Simulation summary

Ag2BaS2 in R-3m by r2SCAN+rVV10 => theoretical density 5.58 g/cm3, energy relative to competing phases 122 meV/atom, cohesive energy 3.88 eV/atom
CaThCoH5 in I4mm by r2SCAN => theoretical density 6.43 g/cm3, cohesive energy 3.49 eV/atom
Ag2ClK2 in P4/mmm by vdW-DF3-opt2 => theoretical density 3.99 g/cm3, energy relative to competing phases 96 meV/atom, DOS(E_F) 0.22 per eV per atom
NiPY in P-6m2 by r2SCAN => theoretical density 5.85 g/cm3, energy relative to competing phases -56 meV/atom, cohesive energy 5.39 eV/atom, DOS(E_F) 0.46 per eV per atom
K2O2 in P63/mmc by r2SCAN+rVV10 => theoretical density 2.68 g/cm3, energy relative to competing phases 47 meV/atom, cohesive energy 3.07 eV/atom; vs experiment: K2O2 (Cmce): density 2.4 g/cm³
anti-K2NiF4-type Br2K4O by r2SCAN+rVV10 => theoretical density 2.60 g/cm3, energy relative to competing phases 2 meV/atom, cohesive energy 3.01 eV/atom
Ge2N2NaSr2 in P21/m by r2SCAN+rVV10 => theoretical density 4.07 g/cm3, cohesive energy 3.84 eV/atom, DOS(E_F) 0.186 per eV per atom
GaGeLiS4 in I-4 by r2SCAN+rVV10 => theoretical density 3.07 g/cm3, energy relative to competing phases 0 meV/atom, cohesive energy 3.85 eV/atom
LiMgPt2 in Fm-3m by PBEsol => theoretical density 12.56 g/cm3, DOS(E_F) 0.28 per eV per atom
LaMoN3 in R3c by r2SCAN => theoretical density 7.00 g/cm3, cohesive energy 5.88 eV/atom
NaCa3N in R3m by r2SCAN => theoretical density 1.75 g/cm3, cohesive energy 2.92 eV/atom
AlRe2W in Fm-3m by r2SCAN => theoretical density 16.41 g/cm3, energy relative to competing phases 46 meV/atom, cohesive energy 6.84 eV/atom, DOS(E_F) 0.46 per eV per atom